First-principles data

With PET-MAD-S 1.6 (machine-learned potential), we obtain for CaScSe₂ (calcium scandium selenide) [P4/nmm, tetragonal] a lowest optical phonon at the zone centre (negative if imaginary) of 57.58 cm⁻¹.
With GGA-PBEsol, we obtain for Cu₂Ge₃O₈ [C2/m, monoclinic] (remark: not the ground state) a lowest optical phonon at the zone centre (negative if imaginary) of 144.2 cm⁻¹.
Calculations on SbSc₂Se [Pnma, orthorhombic] with PET-OMat-S (machine-learned potential) yield a lowest optical phonon at the zone centre (negative if imaginary) of 64.47 cm⁻¹.
With GGA-PBEsol, we obtain for BaAu3Si [R3m] a lowest optical phonon at the zone centre (negative if imaginary) of 29.94 cm⁻¹.
Calculations on Nb₂WRuO₈ (niobium tungsten ruthenium oxide) [Cmmm, orthorhombic] with PET-OMat-S (machine-learned potential) yield a lowest optical phonon at the zone centre (negative if imaginary) of 122.2 cm⁻¹.
With GGA-PBEsol, we obtain for Mg3MnO4 [I4/mmm] (remark: not the ground state) a lowest optical phonon at the zone centre (negative if imaginary) of 205.7 cm⁻¹.
Calculations on In₃Se₄ (indium selenide) [C2/m, monoclinic] with PET-OMat-S (machine-learned potential) yield a lowest optical phonon at the zone centre (negative if imaginary) of 46.40 cm⁻¹.
With GGA-PBEsol, we obtain for Ba₆Sr₂Pd intermetallic [Fm3̄m, cubic] a lowest optical phonon at the zone centre (negative if imaginary) of 32.93 cm⁻¹.
Calculations on calcium nitride fluoride (Ca₂NF) [Fd3̄m, cubic] with PET-MAD-S 1.6 (machine-learned potential) yield a lowest optical phonon at the zone centre (negative if imaginary) of 121.8 cm⁻¹.
Calculations on MgZr₃Co₂ intermetallic [P4/mmm, tetragonal] with GGA-PBEsol yield a lowest optical phonon at the zone centre (negative if imaginary) of 65.39 cm⁻¹.
With EAM (force field), we obtain for Ag7Cu [P4/mmm] a lowest optical phonon at the zone centre (negative if imaginary) of 43.33 cm⁻¹.
Calculations on Ti2Pt [I4/mmm] with EAM (force field) yield a lowest optical phonon at the zone centre (negative if imaginary) of 156.7 cm⁻¹.